Simulation summary

| crystal | case | theory | remark | result |
|---|---|---|---|---|
| the gas-phase ligand exchange InH2(CH3) + SiH4 → InH3 + SiH3CH3 | - | transition-state theory with Eckart tunneling on CCSD(T)//ωB97X-D3(BJ) | not checked against measurements; its basis overbinds saddles with such heavy atoms, so the barrier is probably too low | base-10 logarithm of the limiting high-pressure rate constant k∞ in cm³ molecule⁻¹ s⁻¹ at 100 °C -31.3; base-10 logarithm of the limiting high-pressure rate constant k∞ in cm³ molecule⁻¹ s⁻¹ at 200 °C -27.5; base-10 logarithm of the limiting high-pressure rate constant k∞ in cm³ molecule⁻¹ s⁻¹ at 300 °C -25.0; base-10 logarithm of the limiting high-pressure rate constant k∞ in cm³ molecule⁻¹ s⁻¹ at 400 °C -23.2 |
| wet-chemical oxidation of silicon by an aqueous HF/H2O2 mixture as modeled at the Si-Si bond of the SiH(SiH3)F-SiH3 cluster | 3 additional explicit water molecules, 1 M preassociated etchant, stepwise oxidation | ωB97M-V/C-PCM//B3LYP-D4 | this method missed its lab check; the change with temperature is unreliable | log10 of the per-bond transition state theory rate in s⁻¹ at 80 °C with 1 M preformed etchant complex -2.1 |